crystal & symmetry & case & measured & method & remark & electron affinity [eV] \\
\hline
RbBSe$_{3}$(0 0 1) slab & P2$_{1}$/c & slab thickness = 11.9 Å & - & DFT (PBE) & - & 2.84 \\
Ge2Sb4SeSTe6 & - & sheet & - & DFT-LDA & doubtful & 4.37 \\
Ga$_{3}$PAsSb(11-20) slab & P3m1 & slab thickness = 6.1 Å & - & DFT (PBE) & - & 4.65 \\
ordered BiSbSe$_{0.5}$S$_{0.5}$Te$_{2}$ & - & 2D form & - & DFT (PBEsol) & doubtful & 5.03 \\
tin tetrafluoride & I4/mmm & 2D form, layer count 2 & - & HSE06@PBE & - & 6.58 \\
zinc silicon nitride(11-20) slab & R3m & slab thickness = 6.1 Å & - & DFT-LDA & - & 4.26 \\
zincblende indium(III) phosphide(1 1 0) slab & F-43m & slab thickness = 6.2 Å & electron affinity = 4.38 eV (single crystal, (110) face, photoelectric threshold minus gap) & r2SCAN meta-GGA & - & 4.58 \\
ordered Mg$_{0.4}$Hg$_{0.4}$Zn$_{0.2}$Te(0 1 0) slab & Cm & slab thickness = 4.5 Å & - & DFT (PBEsol) & - & 3.51 \\
indium(III) oxide(1 1 0) slab & C2/m & slab thickness = 6.4 Å & In2O3 (Ia-3): electron affinity = 4.3 eV & rev-vdW-DF2 & - & 5.79 \\
lanthanum lutetium oxide(11-20) slab & P3m1 & slab thickness = 7.5 Å & - & DFT (PBEsol) & - & 1.37 \\
wurtzite magnesia(10-10) slab & P6$_{3}$mc & slab thickness = 17.2 Å & MgO (Fm-3m): electron affinity = 0.85 eV & DFT (PBEsol) & - & 2.57 \\
α-lithium gallium oxide(11-20) slab & R-3m & slab thickness = 4.4 Å & - & DFT (PBE) & - & 3.46 \\
AlBP$_{2}$ & - & Si at the Al position in a sheet, 1 of 8 replaced & - & PBE0@PBE & - & 3.14 \\
ordered Mo$_{0.5}$W$_{0.5}$S$_{2}$ & - & neutral S vacancy (next to 1 Mo and 2 W) in a sheet, calculated in a cell of 36 atoms & - & DFT (PBEsol) & - & 4.60 \\
Ge3Si & R3m & (11-20) surface, 6.0 Å film, hydrogen-capped & - & DFT (PBEsol) & - & 3.16 \\
ZnCd$_{2}$SeTe$_{2}$(0 1 0) slab & Imm2 & slab thickness = 4.3 Å & - & PBE0@PBE & - & 2.91 \\